Simulation summary

| compound | method | remark | result |
|---|---|---|---|
| a-HfAlON (22 at.% Hf, 18.8 at.% Al, 33.2 at.% O and 26 at.% N) | r²SCAN+rVV10 | a learned potential made the glass; this method failed its lab check; its conductivities tend to be low | Allen-Feldman thermal conductivity at 300 K 0.804 W/(m K); thermal diffusivity at 300 K 0.332 mm²/s |
| a-SiYMgAlON (20.6 at.% Si, 8.3 at.% Y, 6.7 at.% Mg, 4 at.% Al, 48.3 at.% O and 12.1 at.% N) | r²SCAN+rVV10 | a learned potential made the glass | Cahill-Pohl minimum thermal conductivity at 300 K 1.2 W/(m K); Cahill-Pohl minimum thermal conductivity at high temperature 1.5 W/(m K); longitudinal speed of sound 6.71 km/s; transverse speed of sound 3.68 km/s |